First-principles data

(10-11)-oriented hexagonal close-packed Os surface / r2SCAN meta-GGA / surface energy: 3.74 J/m²
Cu2ZnSiS4 (Pc) / the study of doping limits (r2SCAN, against HSE06's band edges) / n-type doping limit below the conduction-band bottom: 1.67 eV / p-type doping limit above the valence-band top: 0.31 eV
(210)-oriented β-MnNi surface / r2SCAN meta-GGA / surface energy: 2.21 J/m²
ordered BeGe0.5Si0.5N2 (I-4) / r2SCAN meta-GGA / volume: 8.8 Å³ per atom
BaS3 (P-421m), (101) surface / r2SCAN+rVV10 / ionization potential: 4.60 eV
CaMg8Hg3Se12 (P1) / HSEsol / volume: 27.1 Å³ per atom
AgCuHgSnTe4 (I-4) / HSE06+D3 / formation energy: -0.17 eV per atom
Cu8In7CrSe8S8 (C2) / r2SCANh / net magnetic moment: 0.09 μB per atom
MgGa2Te4 (I-4), (103) surface / r2SCAN meta-GGA / surface energy: 0.40 J/m²
B2 CuZn, nonmagnetic calculation / r2SCAN+rVV10 / density: 8.72 g/cm³ / cohesive energy: 3.02 eV/atom / states at Fermi level: 0.23 per eV per atom [experiment: CuZn (zhanghengite, Pm-3m): density = 8.32 g/cm³ (calculated from X-ray cell)]
ZrTi6Sn4 (R-3m) / r2SCAN meta-GGA / formation energy: -0.45 eV per atom
Ca4Ti4O11 (P1) / r2SCAN+U / density: 3.87 g/cm³ / energy above competing phases: 72 meV/atom
WAl31Bi16P16 (C2) / HSE06 hybrid DFT / calculated band gap: 0.63 eV
TaMoTe4 (Pmn2_1) / r2SCAN+rVV10 / density: 8.36 g/cm³ / energy above competing phases: 6 meV/atom / cohesive energy: 4.42 eV/atom / states at Fermi level: 0.38 per eV per atom
(10-2)-oriented La6Ir3Pd surface (P2_1/m) / r2SCAN meta-GGA / surface energy: 0.54 J/m²
triclinic CuWO4 (P-1) / r2SCAN+U+rVV10 / density: 7.87 g/cm³ / energy above competing phases: -19 meV/atom [experiment: density = 7.5 g/cm³ (298 K)]